First-principles data

## Hf2TiTe6 in C2/m
rev-vdW-DF2 results
density of electronic states g(E) within roughly 0.2 eV on either side of the Fermi level: 0.351 states/eV per atom

## niobium gallium carbide MAX phase, -0.5% uniaxial strain along [0001]
r²SCAN results
density of electronic states g(E) within roughly 0.2 eV on either side of the Fermi level: 0.423 states/eV per atom
strain energy: 0.232 meV/atom
σ (uniaxial, tension positive): -0.972 GPa